DFT results

We ran DFT (PBEsol) on trigonal InAlSb2 in P3m1, No. 156 and found that its lattice parameter along the a axis is 4.470 Å, its c-axis lattice parameter is 7.363 Å, its volumetric mass density is 5.022 g/cm3, its average nearest-neighbor distance is 2.710 Å and its smallest interatomic separation is 2.675 Å.

When the point defect Se_S (next to 3 Cd and 1 Hg) in hexagonal HgCdS2 in P63mc, No. 186 (substitution level 1/16) is calculated with DFT (PBEsol), the lattice parameter along the a axis is 4.160 Å, the c-axis lattice parameter is 13.55 Å, the average distance from the dopant site to its 4 nearest neighbors is 2.620 Å and the relative change in volume per atom is 0.848 %.

When As substituting for Te (site 2 of 5) in Sb4Te5Se in P1 (1 in 20) is calculated with DFT (PBEsol), the lattice parameter along the a axis is 4.204 Å, the b-axis lattice constant is 7.279 Å, the c-axis lattice parameter is 10.17 Å, the average distance from the dopant site to its 3 nearest neighbors is 2.754 Å and the relative change in volume per atom is -1.380 %.

We ran PBE+D3(BJ) on hexagonal TaMoSe4 in P-6m2, No. 187 and found that its lattice parameter along the a axis is 3.352 Å and its c-axis lattice parameter is 12.65 Å.